Computed values

Calculations on As at the S position in Cs2SeS2 (Cmc21) (on 1 of 12 sublattice sites) with r²SCAN+D3(BJ) yield a cell spin magnetic moment of 1 μ_B and a maximum atom-resolved spin moment of 0.300 μ_B.
Calculations on a neutral Sn vacancy in Mg2HfSnO6 (R3) (periodic cell with 40 atoms) with PBEsol+SOC yield a cell spin magnetic moment of 3.997 μ_B, a maximum atom-resolved spin moment of 0.572 μ_B and a max. abs. orbital moment on a single atom of 0.006 μ_B.
With r²SCAN+rVV10, we obtain for S at the O position (2-fold site) in Ba5Cr5O14 (P-3m1) (on 1 of 14 sublattice sites) (remark: not the ground state) a cell spin magnetic moment of 12 μ_B and a maximum atom-resolved spin moment of 2.445 μ_B.
Calculations on C at the N position (site 2 of 5) in CsSrN9 (C2/c) (on 1 of 36 sublattice sites) with r²SCAN+D4 yield a cell spin magnetic moment of 1 μ_B and a maximum atom-resolved spin moment of 0.291 μ_B.
With DD-RSH-CAM, we obtain for a neutral Cs vacancy in Cs2PbCl2At2 (I4/mmm) (35-atom cell) (remark: doubtful) a cell spin magnetic moment of 1 μ_B.
Calculations on vanadium at the Zn position in orthorhombic Cu2ZnGeS4 (on 1 of 4 sublattice sites) with r²SCAN+D3(BJ)-ATM yield a cell spin magnetic moment of 3 μ_B and a maximum atom-resolved spin moment of 2.359 μ_B.
With r²SCAN+D4, we obtain for a neutral Cl interstitial in BaZnCl4 (Pbcn) (24-atom cell) a cell spin magnetic moment of 1 μ_B and a maximum atom-resolved spin moment of 0.559 μ_B.
With DFT-r2SCAN, we obtain for a neutral Rb vacancy (4-fold site) in Rb4SeTe (R-3m) (periodic cell with 24 atoms) a cell spin magnetic moment of 1 μ_B and a maximum atom-resolved spin moment of 0.126 μ_B.
Calculations on neutral La on the Tl site (site 1 of 2) in LaYTl2S4 (P2/m) (periodic cell with 32 atoms) with DFT-r2SCAN (remark: doubtful: the moment doesn't fit the electron count, so bands are partly filled on this k-mesh) yield a cell spin magnetic moment of 1.168 μ_B and a maximum atom-resolved spin moment of 0.315 μ_B.
With DFT-r2SCAN, we obtain for a neutral Li vacancy (6-fold site) in K2Li3I5 (C2/m) (periodic cell with 30 atoms) (remark: doubtful: the moment doesn't fit the electron count, so bands are partly filled on this k-mesh) a cell spin magnetic moment of 0.754 μ_B and a maximum atom-resolved spin moment of 0.082 μ_B.
With rVV10, we obtain for Cl substituting for S (site 3 of 5) in Mo4S5Se2Te (P3m1) (1 in 15) (remark: doubtful: the moment doesn't fit the electron count, so bands are partly filled on this k-mesh) a cell spin magnetic moment of 0.680 μ_B and a maximum atom-resolved spin moment of 0.161 μ_B.
With r²SCAN-L, we obtain for Cd at the Al position in AgAuAl2O4 (P-6m2) (on 1 of 8 sublattice sites) (remark: doubtful) a cell spin magnetic moment of 0.001 μ_B and a maximum atom-resolved spin moment of 0.000 μ_B.
Calculations on a neutral native O interstitial in Ba3LaRu2O9 (P63/mmc) (periodic cell with 30 atoms) with r²SCAN+D3(BJ) yield a cell spin magnetic moment of 8 μ_B and a maximum atom-resolved spin moment of 1.531 μ_B.
With DFT-r2SCAN, we obtain for a neutral O vacancy (site 3 of 5) in Ni2VPO7 (Cm) (periodic cell with 33 atoms) a cell spin magnetic moment of 12 μ_B and a maximum atom-resolved spin moment of 1.692 μ_B.
With DFT-PBEsol, we obtain for Si at the B position in Al6BAs7 (R3m) (on 1 of 4 sublattice sites) (remark: doubtful: the moment doesn't fit the electron count, so bands are partly filled on this k-mesh) a cell spin magnetic moment of 0.556 μ_B and a maximum atom-resolved spin moment of 0.087 μ_B.
Calculations on a neutral Ba vacancy (site 4 of 4) in Ba7Sb4O (C2/m) (periodic cell with 36 atoms) with rMS-RPBEl yield a cell spin magnetic moment of 2 μ_B and a maximum atom-resolved spin moment of 0.139 μ_B.
With DFT-PBEsol, we obtain for As at the Zn position in zinc-blende ZnTe (on 1 of 27 sublattice sites) (remark: doubtful: the moment doesn't fit the electron count, so bands are partly filled on this k-mesh) a cell spin magnetic moment of 0.750 μ_B and a maximum atom-resolved spin moment of 0.194 μ_B.
With r²SCAN+D3(BJ), we obtain for Ag at the Ca position in reznitskyite (CaMgVO4F) (on 1 of 4 sublattice sites) a cell spin magnetic moment of 1 μ_B and a maximum atom-resolved spin moment of 0.486 μ_B.
With HSE06+D3(BJ), we obtain for Sb substituting for Ge (next to 6 Se) in SnGeSSe3 (P3m1) (1 in 6) (remark: doubtful) a cell spin magnetic moment of 0.500 μ_B and a maximum atom-resolved spin moment of 0.059 μ_B.
With DFT-r2SCAN, we obtain for O substituting for H in Cs2LiMnH6 (P-3m1) (5.56% O) a cell spin magnetic moment of 7 μ_B and a maximum atom-resolved spin moment of 2.796 μ_B.
Calculations on Na at the Sr position (site 3 of 3) in δ-SrSiO3 (on 1 of 6 sublattice sites) with DFT (LDA) yield a cell spin magnetic moment of 0.999 μ_B and a maximum atom-resolved spin moment of 0.152 μ_B.
With TM, we obtain for Ir substituting for Co (next to 4 Co and 8 Pt) in FeCo3Pt4 (I4/mmm) (1 in 12) (remark: doubtful) a cell spin magnetic moment of 39.24 μ_B.
With r²SCAN+D3(BJ), we obtain for Br at the Se position (site 4 of 4) in InGaSe2 (P3m1) (on 1 of 16 sublattice sites) (remark: doubtful: the moment doesn't fit the electron count, so bands are partly filled on this k-mesh) a cell spin magnetic moment of 0.600 μ_B and a maximum atom-resolved spin moment of 0.050 μ_B.
With DFT-r2SCAN, we obtain for neutral vanadium on the Cr site in V2CrGaO6 (R3) (periodic cell with 40 atoms) a cell spin magnetic moment of 5 μ_B and a maximum atom-resolved spin moment of 2.437 μ_B.
With DFT-PBEsol, we obtain for a neutral In vacancy (next to 2 S and 2 Se) in CuIn5S4Se4 (P-42m) (periodic cell with 28 atoms) (remark: doubtful: the moment doesn't fit the electron count, so bands are partly filled on this k-mesh) a cell spin magnetic moment of 2.3 μ_B and a maximum atom-resolved spin moment of 0.329 μ_B.
With DFT-PBEsol, we obtain for Hf at the Sc position in ScVO4 (C2/c) (on 1 of 4 sublattice sites) a cell spin magnetic moment of 0.998 μ_B and a maximum atom-resolved spin moment of 0.289 μ_B.
Calculations on a neutral Se vacancy in MnNiSe2O8 (P-3m1) (36-atom cell) with DFT-r2SCAN (remark: not the ground state; doubtful) yield a cell spin magnetic moment of 15 μ_B.
With LAK, we obtain for Cd at the In position (site 2 of 2) in KScIn2Br6 (R3) (on 1 of 6 sublattice sites) a cell spin magnetic moment of 1 μ_B and a maximum atom-resolved spin moment of 0.330 μ_B.
Calculations on Sb at the Ti position in Cs2Ag2TiS4 (P42/mcm) (on 1 of 4 sublattice sites) with SCAN+rVV10 yield a cell spin magnetic moment of 1 μ_B and a maximum atom-resolved spin moment of 0.139 μ_B.
With GAM, we obtain for H at the O position (3-fold site) in orthorhombic CuGeO3 (Pmma) (on 1 of 18 sublattice sites) (remark: not the ground state) a cell spin magnetic moment of 5 μ_B and a maximum atom-resolved spin moment of 0.587 μ_B.
With r²SCAN+D3(BJ), we obtain for a neutral Cd vacancy (site 1 of 2) in MgCd2Zn4S7 (Cm) (periodic cell with 28 atoms) (remark: doubtful: the moment doesn't fit the electron count, so bands are partly filled on this k-mesh) a cell spin magnetic moment of 1.835 μ_B and a maximum atom-resolved spin moment of 0.325 μ_B.
Calculations on neutral Cu on the S site in Cu3VS2Te2 (Cmm2) (periodic cell with 32 atoms) with r²SCAN+D3(BJ) yield a cell spin magnetic moment of 1 μ_B and a maximum atom-resolved spin moment of 0.878 μ_B.